| compound | space group | system | functional | result |
|---|---|---|---|---|
| YCuPbS3 | Pnma, no. 62 | Sb substituting for Pb (Sb_Pb), 1 in 8 | vdW-DF-cx | net spin moment of the cell 1 μB; largest spin moment on one atom 0.618 μB |
| ZrSnS4 | P21/m | sheet, 1 layer | r²SCAN+rVV10 | ionization energy 6.95 eV |
| Al4GaN3As2 | P1, no. 1 | - | HSE06 | energy of mixing from Al5N3As2 and Ga5N3As2 in the C2 structure 16.42 meV/atom |
| BaReF6 (11-20) | R-3m, no. 166 | 3.7 Å film | HSE06 | electron affinity 2.73 eV |